otherwise H-terminated Si(110), band of the Si-H stretch of SiH bonded to Ge and two Si (one mode per cell) at the reacting site after the step GeH3* → GeH* + H2(g) (at two bonded surface atoms (Ge-GeH3 and Ge-H)), in-plane cell area of 1.3 nm² / DFT (PBEsol) (remark: not checked against measurements; the product may have lower forms; rough, from few k-points) / sum of the two in-plane components of the infrared intensity per cell: 28 km/mol
bare α-quartz SiO2(0001), closed by siloxane bridges, band of the symmetric C-H stretch of CH3 bonded to N (the higher in wavenumber of 2 such; one mode per cell) at the reacting site after the step Hf(NEtMe)4 → Hf(NEtMe)3* + NEtMe*, in-plane cell area of 1.4 nm² / r2SCAN+rVV10 (remark: not checked against measurements; the product may have lower forms) / IR intensity per cell from the dynamic dipole normal to the surface: 3.0 km/mol